Calculated properties

| Compound | Space group | System | Theory | Remark | Result |
|---|---|---|---|---|---|
| formation of OH* and H* from H2O* on the Ru(0001) slab with Cp preadsorbed at a surface density of 1.9 nm⁻² | - | surface cell area 1.59 nm² | rev-vdW-DF2 | - | O-H distance in the transition state (breaking bond) 1.41 Å; magnitude of the transition state's imaginary frequency (rigid slab) 1115 cm-1; net Bader charge on the adsorbate in the transition state -0.38 e; zero-point correction to the forward barrier -0.17 eV |
| the gas-phase abstraction W(CH3)6 + CH3 → W(CH2)(CH3)5 + CH4 | - | - | transition-state theory with Eckart tunneling on PW6B95-D3(BJ)//ωB97X-D3(BJ) | not checked against measurements | log10 of the rate constant in cm³ molecule⁻¹ s⁻¹ (100 °C, high-pressure limit) -15.5; log10 of the rate constant in cm³ molecule⁻¹ s⁻¹ (200 °C, high-pressure limit) -15.0; log10 of the rate constant in cm³ molecule⁻¹ s⁻¹ (300 °C, high-pressure limit) -14.6; log10 of the rate constant in cm³ molecule⁻¹ s⁻¹ (400 °C, high-pressure limit) -14.3 |
| acetone adsorbed on Si(111), with one H on each top Si atom | - | adsorbed without dissociation, 0.87/nm² | r2SCAN+rVV10 | at best metastable, as a reacted form is lower in r2SCAN+rVV10 | net Bader charge on the adsorbate -0.01 e; vacuum level shift on adsorption -0.41 eV |
| monoclinic ZrO2 | P21/c | C on O's site next to Ta on Zr's site, charge 0, spin 1/2, on the O site with 4 Zr at a mean 2.21 Å, about C1 symmetry, nucleus: O with 3 Zr at 2.15 to 2.28 Å and 1 Ta at 2.21 Å, 2.54 Å from the atom with the most spin | DFT-HSE06 | this charge is never the stable one | principal ¹⁷O hyperfine value (smallest in size) -13.2 MHz; principal ¹⁷O hyperfine value (middle in size) -13.7 MHz; principal ¹⁷O hyperfine value (largest in size) -41.5 MHz; core-polarization part of the isotropic ¹⁷O hyperfine coupling 7.25 MHz |
| 4H-silicon carbide | - | nearest-neighbor Be(Si)–P(Si) pair, 4H polytype, charge 0, spin 1/2, on the hexagonal site of Si and the quasi-cubic site of Si, about C1 symmetry, nucleus: Be with 3 C at 1.81 to 1.87 Å, part of the defect, 2.28 Å from the atom with the most spin | r2SCAN on HSE06 geometries | - | isotropic ⁹Be hyperfine coupling a 3.89 MHz; axial ⁹Be hyperfine coupling b (A∥ = a + 2b) -1.39 MHz; quadrupole coupling eQVzz/h of ⁹Be 1.57 MHz; net spin on the atom (in its Voronoi cell) 0.051 electrons |
| amorphous SiO2 with 4.1 OH/nm² | - | band of the symmetric Si-Cl stretch of Cl bonded to Si (one mode per cell) at the reacting site before the step O-SiHCl2* + H2O → O-SiHCl(OH)* + HCl (earlier: SiHCl3 binds at O-H and loses Cl as HCl), cell area 1.5 nm² | DFT-PBEsol | not checked against measurements; one small patch, and a learned potential made the glass; less sure, as it couples to atoms that were held; rough, from few k-points | infrared intensity (per cell, summed over both in-plane directions) 100 km/mol |
| a-In–Ga–Zn–O with cation ratio In:Ga:Zn = 2:3:1 | - | O atom (bonded to 1 In and 2 Ga at 1.91 to 2.11 Å), defect-free quenched configuration #8 | LAK on r2SCAN geometries | such values missed their lab check; a learned potential made the glass | quadrupole coupling C_Q of ¹⁷O 4.69 MHz |
| polar orthorhombic (Pca21) Hf0.5Zr0.5O2 with uncompensated vacancies on 1.56% of the O sites | - | clamped to the polar phase's (001) plane at +2% biaxial strain, in its own lowest orientation, one quasi-random Hf16Zr16O63 cell | DFT-PBEsol | not checked against measurements | energy relative to the polar Pca21 film -8.5 meV per formula unit |
| Al3Ta (tantalum trialuminide) | I4/mmm, no. 139 | nearest-neighbor O(i)–Va(Al) pair, V_Al at Wyckoff 4d, D0₂₂ (Al3Ti-type) | r2SCAN + defect scattering theory | not checked against measurements; only the initial slope, as a whole at.% may add far less; spin-orbit coupling would change it | residual resistivity in the dilute limit (averaged over directions) 95.9 μΩ cm per at.%; residual resistivity in the dilute limit (along a) 46.1 μΩ cm per at.%; residual resistivity in the dilute limit (along c) 196 μΩ cm per at.% |
| wurtzite AlN with 12.5% Li and 25% Hf on the cation sublattice | - | unstressed, one Al30Hf12Li6N48 SQS, uniform polarity inversion across the flat-layer hexagonal state | r2SCAN+rVV10 | - | volume per cation site (at the transition state) 22.17 Å³; c/a ratio (at the transition state) 1.298; calculated band gap (at the transition state) 2.03 eV |
| F- and NH-terminated amorphous Si3N4 (4.3 and 4.3 per nm², respectively) | - | F atom (bonded to W; one of 6 alike) of intact adsorbed WF6, surface coverage 0.86 nm⁻² | HSE06 ΔSCF on r2SCAN+rVV10 geometries | not checked against measurements; one small patch, and a learned potential made the glass; the surface is metastable, as it has a lower form; at best metastable, as a reacted form is lower; less sure, as electrons probably drifted into a level that the hole pulls down | core-level F 1s binding-energy shift (relative to F bonded to W in gaseous WF6) -2.98 eV |
| amorphous Ga-Zn oxide (Ga:Zn = 5:1) | - | O atom (bonded to 3 Ga at 1.84 to 1.88 Å), defect-free, quenched sample 7 | r2SCAN with semicore states | such values missed their lab check; a learned potential made the glass | quadrupole coupling C_Q of ¹⁷O 5.47 MHz |
| La2O3 with an amorphous structure | - | reaction La-O + HBr → La-Br + H-O of one molecule with one La-O bond, 3-bond average, typical sites | rev-vdW-DF2 on r2SCAN+rVV10 geometries | the same calculation in r2SCAN+rVV10 missed its lab check on reaction energies; a learned potential made the glass; the search is unsure in glasses with a metal; at some sites the attacked bond doesn't fully break; at some sites it includes a lasting rearrangement of the glass | reaction energy (from the free gas and the empty glass, negative if favourable) -0.92 eV |
| V_O–H complex near the m-HfO2(001)/a-SiO2 interface | - | m-HfO2 side of interface 1, defect-interface separation 1.5 Å | DFT-r2SCAN | one site in one model; a metastable level in HSE06; the passivant doesn't stay bonded at the defect; the defect moves or rebonds away from this site; its depth differs with its charge; the same calculation in HSE06 missed its lab check | transition level above valence band of monoclinic HfO2 (+3/+2) 3.10 eV; transition level above valence band of monoclinic HfO2 (+2/+1) 1.50 eV |
| InGaZnO4 with an amorphous structure | - | reaction Ga-O + HBr → Ga-Br + H-O of one molecule with one Ga-O bond, bare glass, at a typical 1.84 Å Ga–O bond, attacked Ga bonded to 4 O, leaving O to 2 Ga and 1 Zn at 118° and 122° to the bond | r2SCAN+rVV10 | a learned potential made the glass | Bader charge of the attacked Ga 1.86 e; Bader charge of the leaving O -1.28 e |
| Al diffusion along the coincidence interface of Cu(001) with TiN(001) | - | 13:9 surface unit cells, twist angle 33.7°, in-plane strain in TiN of 1.5% and 1.5% | RPBE | the same calculation in r2SCAN missed its lab check; an idealized interface | segregation energy from its most stable site in bulk Cu (negative if bound) -0.16 eV |